1. Cr₂NdB₆ (space group Immm): r²SCAN max. spin moment in a sphere (excl. 4f moments) 1.13 μ_B
2. C₁₉H₁₄O₂S₃ (space group P1̄): r2SCAN+rVV10 electron DOS mass m_de 8.3 mₑ, effective density of states at the conduction band edge at room temperature 6e+20 cm^-3, energy separation between the two lowest conduction bands 0.00 eV, hole effective mass 11 mₑ, valence band DOS mass 9.1 mₑ, effective density of states for holes at room temperature 6.9e+20 cm^-3
3. Zn₂LiRb₃F₉ (space group P3̄m1): r²SCAN average Bader charge of Rb 0.90 e, average Bader charge of Li 0.93 e, average Bader charge of Zn 1.61 e, average Bader charge of F -0.76 e
4. Ba3Bi2RuO9 (space group P-3c1), 99Ru Mössbauer spectrum: r²SCAN Ru IS vs. Ru metal -0.05 mm/s, quadrupole coupling eQV_zz at the Ru site 0.07 mm/s